DFT results

formula & case & method & remark & infrared intensity (per cell, field normal to the surface) [km/mol] \\
\hline
α-cristobalite SiO$_2$(101) with a single-silanol density of 4.9 nm⁻² & band of the O-H stretch of weakly hydrogen-bonded OH bonded to Hf and Si (one mode per cell) at the reacting site after the step O-HfBr3* + H2S → O-HfBr2(SH)* + HBr (earlier: HfBr4 binds at O-H and loses Br as HBr), 1.6 nm² cell & HSE06-D3(BJ) & not checked against measurements; the product may have lower forms & 1.8 \\